First-principles data

At the r2SCAN+rVV10 level, the clean Cu(110) surface after uptake of 2.8 F atoms/nm² (0.72 nm² cell) shows a ⟨q_Bader⟩ before modification, surface Cu sites taking up 1 added F of 0.00 e, a q_Cu from Bader analysis, averaged over surface Cu with 1 bonded added F, after modification of 0.29 e, a mean interatomic distance, prior to modification, along the Cu–Cu back bonds that stay intact, for surface Cu binding 1 added F of 2.474 angstrom and a mean d(Cu–Cu) of intact back bonds, post-modification, surface Cu with 1 added F of 2.519 angstrom.